Within PBEsol, Zn3CaSeTe3 (R3m) (pressure: 6 GPa) is found to have a volume per atom of 26.6 Å³ per atom.
Within PBEsol, ZnCdMgTe2Se (C2) is found to have a volume per atom of 29.5 Å³ per atom.
ZnPt2In intermetallic (Pmm2) was studied in HSE12, where its volume per atom equals 16.0 Å³ per atom.
Mg2GeSe4 (Fd-3m) (pressure: 3 GPa) was studied in TM, where its volume per atom equals 21.8 Å³ per atom.